At the BEEF-vdW level, a neutral In vacancy in In4Sn5 (I4/mmm) (27-atom cell) shows a density of states within about 0.4 eV of the Fermi level of 0.481 states/eV per atom.
At the v2-sregTM level, a neutral C vacancy (next to 3 Mo and 3 Ta) in Ta3MoC2 (P3m1) (24-atom cell) shows a density of states within about 0.4 eV of the Fermi level of 0.495 states/eV per atom.